DFT results

WCr2, film with its surfaces parallel to the (001) planes, ≈13-Å-thick layer by MS1 (remark: doubtful) → work function φ 3.67 eV
fluorite-type PtSn2 (space group Fm-3m), (110) surface, 6.8 Å film by GGA-PBEsol → work function φ 4.48 eV
trigonal Mg3Y3CuZnGa (space group P3, no. 143), neutral gallium antisite on the yttrium site, 27-atom host supercell by HISS → N(E) within ~0.4 eV of E_F 0.502 states/eV per atom
orthorhombic La5SnGe2 (space group Fmmm, no. 69) by DFT-LDA → N(E) within ~0.4 eV of E_F 1.156 states/eV per atom
trigonal TaW2MoP4 (space group P3m1, no. 156) by BEEF-vdW → N(E) within ~0.4 eV of E_F 0.419 states/eV per atom
hexagonal WMo2SnS8 (space group P-6m2, no. 187), selenium on the sulfur site (site 1 of 4), site fraction 1/24 by r2SCAN+D3(BJ)-ATM → energy of substitution 0.45 eV
trigonal Mg3Y3PtSi2 (space group P31m, no. 157), arsenic on the silicon site, site fraction 1/12 by GGA-PBEsol → energy of substitution -1.16 eV
monoclinic Rb2AgCl7 (space group C2/m, no. 12) by r²SCAN → calculated lowest direct bandgap 0.936 eV